Calculated properties

[r2SCAN+rVV10] SnPbSSe (Pm, No. 6), atomically thin sheet, layer count 1 (remark: doubtful): E_vac − E_CBM = 4.05 eV
[DFT-PBEsol] Li-Sr-Bi compound Li4SrBi2 (C2/m, No. 12): unit-cell parameter a = 8.282 angstrom, unit-cell edge length b = 4.788 angstrom, unit-cell parameter c = 8.910 angstrom, ρ = 5.272 g/cm^3, average nearest-neighbor distance ⟨dNN⟩ = 2.907 angstrom, mean separation ⟨d⟩ between strontium and its 14 closest neighbors = 3.576 angstrom